First-principles data

According to r²SCAN, a Zn atom (neighbours O at 1.96, 1.97, 2.01 and 2.17 Å; nearest metal Ga at 2.99 Å; 2.08 Å from the defect) at an O vacancy (charge +1; the missing O was bonded to 1 In, 1 Ga and 2 Zn; nearest metals Ga at 1.8 Å, Zn at 2.1 Å, Zn at 2.1 Å, In at 2.7 Å and In at 3.2 Å) in InGaZnO₄ (amorphous) (remark: a learned potential made the glass; this form is never the stable one in HSE06) has an integrated s spin density within the atom's PAW sphere of 0.017 electrons, a p spin population ρp inside the atom's PAW sphere of 0.016 electrons and a local d spin magnetization in the PAW sphere of 0.010 electrons.